Calculated properties

Formula  Space group  System  Method  Remark  Surface energy per unit area [J/m^2]
AlB3P2As2  P3m1  (11-20) surface, 8.4 Å film  DFT-PBEsol  -  0.68
MgZnSe2  Pmc21  (010) surface, 21.3 Å film  HSEsol  doubtful: it includes the strain energy of another functional's geometry  0.48
Ta2AlC  R3m  (11-20) surface, 9.2 Å film  DFT-PBEsol  -  3.10
copper metagermanate(010) slab  P2_1/c, No. 14  film thickness 10.1 Å  HISS  doubtful: it includes the strain energy of another functional's geometry  1.31
SrPd2InSn intermetallic  P4/nmm, No. 129  (100) surface plane, film thickness 9.3 Å  DFT-r2SCAN  -  0.86
AcHO2(100) slab  P2_1, No. 4  film thickness 12.7 Å  DFT-HSE06  -  0.47
tungsten aluminum oxide (WAlO4)  P2_1/c, No. 14  (010) surface plane, film thickness 6.8 Å  TM  doubtful: it includes the strain energy of another functional's geometry  1.27
La4AuBr5  C2/m  (010) surface, 8.1 Å film  DFT-HSE06  doubtful: it includes the strain energy of another functional's geometry  0.51